Calculated properties

r2SCAN on HSE06 geometries predicts that Mg on Al's site next to Sc on Al's site in wurtzite AlN (P63mc) (charge 0, spin 1/2, about Cs symmetry) has a summed spin population Σρ(Al) of -0.01 electrons, a summed spin population Σρ(Mg) of 0.02 electrons, a summed spin population Σρ(N) of 0.98 electrons and a summed spin population Σρ(Sc) of 0.01 electrons.

r2SCAN+rVV10 predicts that the reaction Na-O + NH3 → Na-NH2 + H-O of one molecule with one Na-O bond in Na2Si2O5 (amorphous) (single typical site, bond length 2.33 Å, first shell of target Na: 5 O, of leaving O: 1 Si and 3 Na, angles to the bond at O: 94°, 101°, 113°) (remark: a learned potential made the glass; other bonds change too) has a zero-point correction ΔE_ZPE for the intact molecule adjacent to the bond before reaction (vs. isolated molecule and pristine glass) of 0.14 eV.

r2SCAN+rVV10 on rev-vdW-DF2 geometries gives an ordered monolayer of the aminosilane C22H49NSi (O-H* + R-SiMe2(NMe2) → O-SiMe2R* + HNMe2, R = octadecyl) on Si(111), with one OH on each top Si atom (remark: this kind of calculation missed its lab check) an energetically most favorable coverage on a per-molecule basis (out of 2.23, 2.61 and 3.13) of 2.61 molecules/nm².

transition-state theory on r2SCAN+rVV10 gives the reaction Ga(CH3)3(g) + NH2* → NH(Ga(CH3)2)* + CH4(g) (exchange with a surface group; the two bonds swap partners) at a surface In atom on otherwise H-terminated InN(0001) (0.75 ML H coverage, H on an adjacent In, 1.30 nm² surface cell) (remark: not checked against measurements; other bonds change too; the surface rearranged as it relaxed) a log10 r (r in s⁻¹ per free site), from the gas phase at 1 Torr and 400 °C of -2.8, a log10 r (r in s⁻¹ per free site), from the gas phase at 1 Torr and 550 °C of -2.2 and a log10 r (r in s⁻¹ per free site), from the gas phase at 1 Torr and 700 °C of -1.7.

rev-vdW-DF2 predicts that the band of the bend of CH bonded to two C and Ru (the 6th highest in wavenumber of 6 such; 3 modes per cell) at the reacting site after the step RuCp2 → Ru(C5H5)* + C5H5* on clean (110) surface of tantalum (1.2 nm² surface cell) (remark: not checked against measurements; the product may have lower forms) has an IR intensity per cell with the field normal to the surface of 57 km/mol.

r2SCAN with half a core hole gives an O atom (of a hydroxyl; neighbours Zn at 1.99 Å (which has 4 O), Zn at 2.00 Å (5 O), Zn at 2.07 Å (5 O); H at 1.008 Å; 1.01 Å from the defect) at interstitial H (charge +1; as a hydroxyl; nearest metals Zn at 2.4 Å, Zn at 2.5 Å, Zn at 2.5 Å, Zn at 2.6 Å and Zn at 2.8 Å) in amorphous gallium-zinc oxide (1:5 Ga:Zn) (broadened by 1 eV, energy scale aligned to the experimental peak of ZnO) (remark: such values missed their lab check; a learned potential made the glass; includes a lasting rearrangement of the glass) a photon energy at which the O K-edge absorption cross section first reaches 0.25 Mb of 533.82 eV, a centroid energy of the O K-edge absorption spectrum between 528 and 548 eV of 540.68 eV, a position of the 1st of 3 absorption peaks at the O K edge of 536.0 eV, an O K-edge NEXAFS peak energy (2nd peak out of 3) of 539.4 eV and an O K-edge absorption peak energy (3rd of 3 peaks) of 542.2 eV.

RPBE gives P on Au's site in Au (Fm-3m) (remark: the same calculation in PBEsol missed its lab check) a trace of the relaxation volume tensor of 1.0 Å3, a strain derivative of the formation energy under tensile biaxial strain in the (111) plane of -4 meV/%, a lowest slope of formation energy vs. tensile strain among defect orientations, uniaxial stress along [100] of -3 meV/% and a highest slope of formation energy vs. tensile strain among defect orientations, uniaxial stress along [100] of 1 meV/%.

LAK ΔSCF on r2SCAN geometries predicts that an O atom (of a hydroxyl; neighbours Zn at 2.07 Å (which has 4 O), In at 2.22 Å (6 O), In at 2.35 Å (6 O); H at 1.016 Å; 1.02 Å from the defect) at interstitial H (charge -1; as a hydroxyl; nearest metals Zn at 2.2 Å, Zn at 2.4 Å, In at 2.5 Å, Zn at 2.7 Å and In at 2.7 Å) in amorphous 5:1:6 indium-gallium-zinc oxide (remark: a learned potential made the glass; it may ionize in a larger cell; metals trap two of the electrons, and in HSE06 such forms are almost never as stable as charge +1; without the cell's charged background, about 0.2 eV higher per unit of positive charge) has an O 1s core-level binding energy shift relative to the O average in the defect-free film of 1.22 eV.

RPBE//r2SCAN+rVV10 predicts that the reaction O-SiHMe2* + H2O → O-SiMe2(OH)* + H2 (co-reactant's ligand exchange; following O-H* + SiH2Me2 → O-SiHMe2* + H2; the grafted Si is bonded to one O of the surface) on α-cristobalite SiO2(101) with a single-silanol density of 4.9 nm⁻² (cell area 1.63 nm²) (remark: r2SCAN+rVV10 missed its lab check on barriers) has an activation energy from the adsorbed state of 1.63 eV, an energy of the transition state with respect to the infinitely separated reactants of 1.36 eV and a back-reaction barrier from the surface-bound products of 2.43 eV.

r2SCAN predicts that the Ni_Mo + C_i defect complex in molybdenum (Im-3m, #229) (108-atom host supercell) has a Ni–C separation in the most stable configuration found of 1.83 Å.

r2SCAN on r2SCAN+rVV10 geometries predicts that the reaction Zr-O + HBr → Zr-Br + H-O of one molecule with one Zr-O bond in ZrO2 (amorphous) (for the bond with the lowest-energy transition state found) (remark: barely checked against measurements; a learned potential made the glass; probably about 0.2 eV too low, to judge by coupled cluster on molecules; the search is unsure in glasses with a metal; the molecule may have easier ways to react) has an activation energy relative to the molecule's lowest-energy state next to the bond of 0.05 eV.

HSE06 predicts that a Mn atom occupying a Ga lattice site (Mn_Ga) in β-gallium(III) oxide (C2/m, #12) (charge -1, spin 5/2, on the Ga site with 6 O at a mean 2.00 Å, about Cs symmetry, nucleus: Ga with 6 O at 1.89 to 2.10 Å, 3.05 Å from the atom with the most spin, mean of 2 alike) (remark: the isotropic part lacks core polarization) has a smallest-magnitude principal value of the ⁶⁹Ga hyperfine tensor of 5.64 MHz, an intermediate-magnitude principal value of the ⁶⁹Ga hyperfine tensor of 5.90 MHz and a ⁶⁹Ga principal hyperfine coupling constant (largest in magnitude) of 7.57 MHz.

r2SCAN+rVV10 predicts that the reaction N(surface) + 3/2 Br2(g) → 3 Br(surface) + 1/2 N2(g) on initially bare GaN(10-10) after substitution of 3.0 N per nm², each by 3 Br (0.99 nm² supercell) (remark: not checked against measurements; a rebuilt layer, which a real surface needn't reach) has a mean ΔE_rxn from zero up to this coverage of -4.58 eV.

r2SCAN+rVV10 predicts that one Br atom on free-standing pristine monolayer 1H-WSe2 (where it lands) has a distance to the membrane center plane of 4.30 Å, an AIM atomic charge q(Br) of -0.33 e, a site-projected magnetic moment of Br inside its PAW sphere of 0.38 μB, a minimum Br(guest)–Se(sheet) distance of 2.75 Å, a displacement of the most displaced sheet atom of 0.06 Å and a net spin moment of 1 μB.

TASK on r2SCAN geometries gives GaAlAs2 (P-4m2) with Si on 3.12% of the As sites (6.8×10²⁰ cm⁻³) (ordered alloy, periodic array of neutral dopants, at the undoped r2SCAN lattice, no spin-orbit coupling) (remark: not checked against measurements) a position of the Γ conduction-band minimum relative to Ec before doping of 0.160 eV, a doping-induced shift of the Γ valley relative to the conduction band edge of 0.012 eV, an undoped-host energy of the Γ–M conduction valley 0.94 of the way from Γ toward M, measured from the CBM of 0.352 eV and a doped-minus-undoped energy of the conduction valley at 0.94 of the way from Γ to M relative to the conduction band edge of -0.024 eV.

HSE06 ΔSCF predicts that an O atom (bonded to 1 H at 0.97 Å and 2 Al at 1.87 to 1.88 Å; bonded to the added H; 2.7 Å into the amorphous Al2O3 from the interface) at an O vacancy with added 2 H (charge +4; 1.6 Å into the amorphous Al2O3 from the interface) in a stack of amorphous Al2O3 on amorphous InGaZn4O7 (remark: atoms' shifts narrowly missed their lab check; one small model of the interface; includes a wider rearrangement of the stack; atoms move off their sites; the passivant doesn't stay bonded at the defect) has an O 1s core-electron binding energy shift (ΔCEBE), zeroed at the interior average of the amorphous Al2O3 film without the defect of 2.53 eV.

HSE06 gives interstitial F in rhombohedral Bi2Se3 (R-3m) (remark: a lower state may be missing; spin-orbit coupling matters here, and is left out; this method missed its lab check) an ε(+1/-1) − Ev of 0.38 eV and an Ec − ε(+1/-1) of 0.46 eV.

HSE06 on r2SCAN geometries predicts that an H atom (neighbours In at 1.72 Å (which has 3 O), In at 2.25 Å (5 O); nearest O at 2.40 and 2.46 Å) at interstitial H (charge -1; as H on metal; nearest metals In at 1.7 Å, In at 2.3 Å, Ga at 3.0 Å, In at 3.1 Å and Ga at 3.1 Å) in amorphous indium-gallium oxide (1:2 In:Ga) (remark: such values missed their lab check, which had only other elements; a learned potential made the glass; usually not the lowest form at this charge) has a ²H quadrupole coupling constant C_Q of 0.062 MHz and an asymmetry ηQ of the quadrupole coupling tensor of 0.28.

PBEsol ΔSCF on HSE06 geometries gives a C atom (bonded to 1 C at 1.56 Å and 3 Si at 1.92 to 1.95 Å; 1.7 Å from the defect's centre; 5.5 Å into the 4H-SiC from the interface) at a Si vacancy (charge +1; spin moment 1 μB; 6.8 Å into the 4H-SiC from the interface) in a stack of heterostructure of SiO2 on 4H-SiC with (11-20) substrate orientation (remark: atoms' shifts narrowly missed their lab check; one small model of the interface; atoms move off their sites) an initial-state term of ΔEB(C 1s) relative to the same atom in the defect-free model of 1.17 eV and a final-state component of the C 1s CLS vs. the same atom in the defect-free cell of -0.12 eV.

r2SCAN gives Rh on Ti's site in Ti2AlC (P63/mmc) (remark: not checked against measurements) a dissolution energy of Rh with elemental bulk Rh and Ti as reference states of 1.44 eV.

r2SCAN+rVV10 gives the reaction H2Se(g) → SeH* + H* (dissociative adsorption) at the two atoms of one dimer (bare Ge and bare Ge) on clean Ge(001)-2×1 (2.56 nm² cell) a zero-point energy correction to the activation energy from the adsorbed state of -0.07 eV, a ZPE correction to the transition state energy, referenced to the separated reactants of -0.01 eV, a zero-point energy correction to the adsorption energy before reaction of 0.06 eV and a ΔZPE of reaction (separated reactants → product) of 0.06 eV.

rev-vdW-DF2 gives the reaction Ni(dmap)2* + H* → Ni(dmap)* + Hdmap* on Al-terminated NiAl(100) (Hdmap: 1-dimethylamino-2-propanol, dmap: 1-dimethylamino-2-propoxide) (remark: this method puts whole depositions too far uphill; a bond is so stretched that an adsorbate may be little more than its pieces) a reaction energy E_rxn, non-interacting separate adsorbates of 0.80 eV.

PW6B95-D3(BJ)//ωB97X-D3(BJ) predicts that the gas-phase silylation Ni(Me-amd)2 + Si2H6 → Ni(Me-amd)(SiH3) + SiH3N(C(CH3)(NCH3))(CH3) (Me-amd: N,N'-dimethylacetamidinate) (remark: not checked against measurements; the saddle lies below the separated products; a far lower saddle may exist) has an enthalpy of activation at 298 K (triplet pathway, from separated reactants) of 44.4 kJ mol⁻¹.

HSE06 gives a regular Ga-O bond in the near-interface region of Al2O3 on the (0001) surface of Al0.25Ga0.75N (0.1 Å into the amorphous Al2O3 from interface 1, the Ga face, (0001), of Al0.25Ga0.75N against Al2O3, total charge 0, reaction: Ga-O + H2 → Ga-H + H-O) (remark: one path at one site in one model; not checked against measurements) an EIS relative to neutral site + H2(g) of 1.79 eV, an energy at the top of the minimum-energy path relative to the unreacted neutral site and isolated H2 of 2.67 eV and a FS energy referenced to the separated reactants, neutral site and gas-phase H2 of 2.20 eV.